Computed values

| crystal | space group | case | method | remark | net spin moment [μB per atom] |
|---|---|---|---|---|---|
| BiVTe$_{4}$ | P2/m | - | GGA-PBE | - | 0.15 |
| Ni$_{4}$TiSiO$_{8}$ | F$\bar{4}$3m | - | mBJ | - | 0.57 |
| TiNbO$_{4}$ | I$\bar{4}$m2 | - | GGA-PBE | - | 0.10 |
| FeCoMn | P3m1 | - | LDA | - | 0.00 |
| Rb$_{3}$CrO$_{3}$ | P2$_{1}$3 | - | r²SCAN | - | 0.43 |
| manganese(II) bromide | C2/m | +0.8% biaxial strain in the (001) plane | LDA | - | 0.00 |
| Cu$_{7}$NiO$_{8}$ | R$\bar{3}$m | - | PBE+U | - | 0.08 |
| AuMn | Pm$\bar{3}$m | - | GGA-PBEsol | not the ground state | 2.01 |